First-principles data

Task: estimate the r²SCAN result for V6SnGe [Pm-3].
Answer: mean atomic volume 14 Å³ per atom

Task: estimate the PET-OMat-S (machine-learned potential) result for monoclinic BaSn2Te3 [C2/c].
Answer: mean atomic volume 42 Å³ per atom

Task: estimate the r²SCAN result for Na2LiGaI4 [I4/mmm].
Answer: mean atomic volume 33 Å³ per atom

Q: What does HSE06 give for rhombohedral YRbO2 [R-3m]?
A: The mean atomic volume is 19 Å³ per atom.

Q: What does r²SCAN give for rhombohedral ScAuF6 [R-3]?
A: The mean atomic volume is 14 Å³ per atom.

Q: What does PBEsol give for tetragonal LiCuHgPbTe4 [I-4]?
A: The mean atomic volume is 32 Å³ per atom.

Q: What does PBEsol give for orthorhombic Ca2Mg2Au4AlGa [C222] (ε_biax = -3% in the (010) plane)?
A: The mean atomic volume is 20 Å³ per atom.

Task: estimate the PBEsol result for rhombohedral Be4ZnS5 [R3m].
Answer: mean atomic volume 15 Å³ per atom

Q: What does SCAN+rVV10 give for trigonal In2Bi2Se5 [P-3m1]?
A: The mean atomic volume is 27 Å³ per atom.

Q: What does PBEsol give for monoclinic ordered MgSe0.5S1.5 [Pm] (remark: doubtful: it relaxed to a cell whose proportions differ from the given one's by over 8%)?
A: The mean atomic volume is 21 Å³ per atom.

Task: estimate the MACE-MPA-0 (machine-learned potential) result for tetragonal MgTiZn [P4/nmm] (remark: doubtful: it relaxed to a cell whose proportions differ from the given one's by over 8%).
Answer: mean atomic volume 18 Å³ per atom

Task: estimate the HSEsol result for cubic Ca3GaO [Pm-3m] (ε_biax = +1.6% in the (001) plane) (remark: doubtful: the k-mesh, or the interpolation on it, may be too coarse).
Answer: mean atomic volume 22 Å³ per atom

Task: estimate the LDA result for ZrRhNiIn [F-43m].
Answer: mean atomic volume 16 Å³ per atom

Q: What does r2SCAN+rVV10 give for RhBr3 [C2/m]?
A: The mean atomic volume is 26 Å³ per atom.

Task: estimate the r2SCAN+rVV10 result for AlCo6P4 [P-6m2].
Answer: mean atomic volume 11 Å³ per atom

Q: What does PET-OMAD-S (machine-learned potential) give for tetragonal LaRhSn3 [I4mm]?
A: The mean atomic volume is 24 Å³ per atom.